Simulation summary

Task: estimate the PBEsol ΔSCF on r2SCAN+rVV10 geometries result for a surface Ru atom (bonded to 9 Ru, and to F of the adsorbate; level with the adsorbate-free surface's top heavy atom; one of 3 alike) beside reacted SF4 (split into F3S (on Ru) and F (on Ru)) on pristine Ru(0001) (surface coverage 0.99 nm⁻²) (remark: its lab check passed, but had no case like this; other products may be lower).
Answer: BE(Ru 3d5/2) relative to the Fermi edge with single-line experimental calibration 279.76 eV and Ru 3d5/2 BE shift from the substrate signal -0.23 eV